{"compound": "CsMnGe2Br8", "space_group": "P-1", "method": "r2SCAN+U+rVV10 shifted to the HSE06 gap", "calculated onset–gap separation (E_onset − E_gap) [eV]": 0.13, "photon energy at which the direct absorption coefficient reaches 10 μm⁻¹ [eV]": 1.33, "optical absorption coefficient for vertical transitions at a wavelength of 589 nm [per μm]": 8.5, "η_max of an ideal 0.5 μm thick solar cell (direct transitions only) [%]": 27.7}
{"compound": "C2H8Co3O10S2", "space_group": "P21/c", "method": "r2SCAN+rVV10", "zz component of the C electric-field-gradient tensor in its principal axis system [×10²¹ V/m²]": 2.12, "EFG asymmetry (C)": 0.75, "zz component of the S electric-field-gradient tensor in its principal axis system [×10²¹ V/m²]": -3.41, "EFG asymmetry (S)": 0.71, "magnitude of CQ(S) [MHz]": 5.73, "maximum sulfur nuclear quadrupole resonance (NQR) frequency [MHz]": 3.10}
{"compound": "NiZr2N2", "space_group": "I4/mmm", "method": "r²SCAN", "⟨q_Bader⟩(Ni) [e]": -0.41, "⟨q_Bader⟩(Zr) [e]": 1.98, "⟨q_Bader⟩(N) [e]": -1.78}
{"compound": "SrRhTeO6", "space_group": "P-31c", "method": "r²SCAN", "Rh atomic magnetic moment μ(Rh) [μB]": 0.51}
{"compound": "V6IrSn", "space_group": "Pm-3", "method": "r²SCAN", "reflectivity at 450 nm [%]": 62, "reflectivity at 550 nm [%]": 66, "reflectivity at 633 nm [%]": 63, "reflectivity at 650 nm [%]": 63}
{"compound": "LaMgGa3", "space_group": "I-4m2", "method": "r²SCAN", "electron occupation of the 5d subshell per lanthanum atom": 2.2, "band center ε_5d − EF of occupied La states [eV]": -2.34, "electron occupation of the 4f subshell per lanthanum atom": 0.2, "band center ε_4f − EF of occupied La states [eV]": -1.55, "electron occupation of the 4s subshell per gallium atom": 1.1, "band center ε_4s − EF of occupied Ga states [eV]": -7.00}
{"compound": "SrPb2HgF8", "space_group": "Pmmm", "method": "r²SCAN", "valence-band separation Ev1 − Ev2 [eV]": 0.01}
{"compound": "Ba6UO8", "space_group": "Fm-3m", "method": "r2SCAN+U", "DOS at the Fermi level [per eV per atom]": 0.15}